First-principles data

At the PBE level, 2H-silicon carbide (P63mc) (+1.5% isotropic strain within the (0001) plane) shows a strain perpendicular to the (0001) plane of -0.262 %. According to PBE, trigonal ordered In0.5Ga0.5P (P3m1) (+3% isotropic strain within the (0001) plane) has a strain perpendicular to the (0001) plane of -1.211 %. At the PBE level, rhombohedral Sc3Y2N5 (R-3m) (-4.5% isotropic strain within the (0001) plane) shows a strain perpendicular to the (0001) plane of 2.077 %. According to LDA, hexagonal ordered Mg0.5Zn0.5 (P-6m2) (-0.75% isotropic strain within the (0001) plane) has a strain perpendicular to the (0001) plane of 0.528 %. According to PBE, GaAl (P-3m1) (+3.6% biaxial strain in the (0001) plane) (remark: doubtful) has a strain perpendicular to the (0001) plane of -4.573 %. According to PBE, rhombohedral GeSi13 (R3m) (-1% isotropic strain within the (0001) plane) has a strain perpendicular to the (0001) plane of 0.407 %. According to PBE, Ga2AlN3 (P3m1) (+0.5% biaxial strain in the (0001) plane) has a strain perpendicular to the (0001) plane of -0.240 %. According to PBE+D3(BJ), hexagonal ordered W0.5Mo0.5Se2 (P-6m2) (+0.8% isotropic strain within the (0001) plane) has a strain perpendicular to the (0001) plane of -0.309 %. According to PBE, wurtzite indium nitride (P63mc) (+1.2% isotropic strain within the (0001) plane) has a strain perpendicular to the (0001) plane of -0.882 %. According to r²SCAN, rhombohedral Pd6GeBi (R-3m) (+3% isotropic strain within the (0001) plane) has a strain perpendicular to the (0001) plane of -2.389 %. According to PBE, hexagonal W2TaN3 (P-62c) (-1.2% isotropic strain within the (0001) plane) has a strain perpendicular to the (0001) plane of 0.648 %. At the PBE level, ZrTe (P-6m2) (-0.75% biaxial strain in the (0001) plane) shows a strain perpendicular to the (0001) plane of 0.649 %. According to rev-vdW-DF2, rhombohedral Bi2MnSe2Te2 (R3m) (+2% isotropic strain within the (0001) plane) has a strain perpendicular to the (0001) plane of -2.209 %. According to PBEsol, trigonal HgCdSSe (P3m1) (-2% isotropic strain within the (0001) plane) has a strain perpendicular to the (0001) plane of 1.831 %. At the PBEsol level, ilmenite-type lithium niobate (R-3) (+2.4% isotropic strain within the (0001) plane) shows a strain perpendicular to the (0001) plane of -0.641 %. According to r²SCAN, hexagonal Al3Hf3C5 (P63/mmc) (+2% isotropic strain within the (0001) plane) has a strain perpendicular to the (0001) plane of -0.943 %.